First-principles data

compound & space group & method & free-carrier plasma frequency [eV] & rms Fermi velocity ⟨v_F²⟩^(1/2) [×10⁵ m/s] & ρ_0 × λ [×10⁻¹⁶ Ω m²] & ω_p,min [eV] & highest plasma frequency ω_p in any direction [eV] & electrical resistivity times electron mean free path (ρ·λ) for transport along the best axis [×10⁻¹⁶ Ω m²] \\
\hline
Fe3Ni2Rh3 & Immm, no. 71 & r²SCAN & 4.93 & 5.50 & 15.3 & 4.52 & 5.18 & 12.6 \\
Sc2GeTe & P63/mmc & r²SCAN & 2.09 & 5.15 & 60.0 & 1.83 & 2.21 & 53.1 \\
Hf2Ta4Al3C3 & C2/c & r²SCAN & 3.25 & 4.52 & 22.4 & 2.21 & 3.76 & 17.8 \\
strontium-intercalated graphite (SrC6) & - & r²SCAN & 5.76 & 7.96 & 12.3 & 3.05 & 6.71 & 9.22 \\
ZrPt9Sb2 & P4/mmm, no. 123 & r²SCAN & 2.93 & 3.06 & 20.6 & 2.33 & 3.19 & 18.1 \\
CsBeP & P4/nmm, no. 129 & r2SCAN+rVV10 & 1.17 & 2.18 & 89.0 & 0.69 & 1.35 & 73.1 \\
HfRh2Ag & P4/mmm, no. 123 & r²SCAN & 4.02 & 3.28 & 11.5 & 3.46 & 4.28 & 9.90 \\
C40 TaGe2 & P6422 & r²SCAN & 3.84 & 4.74 & 17.4 & 3.82 & 3.88 & 16.4 \\
Sc3Zr5 & Cmmm & r²SCAN & 3.32 & 2.58 & 12.9 & 3.13 & 3.53 & 11.4 \\
Y2HfN3 & I4/mmm, no. 139 & r²SCAN & 5.38 & 9.21 & 15.8 & 5.14 & 5.51 & 15.0 \\
Ti3WMn2 & P4/mmm & r²SCAN & 3.74 & 2.83 & 10.7 & 1.57 & 4.44 & 7.79 \\
TbAu2Al2 & P4/nmm, no. 129 & r²SCAN & 5.53 & 7.46 & 12.6 & 4.60 & 5.94 & 10.9 \\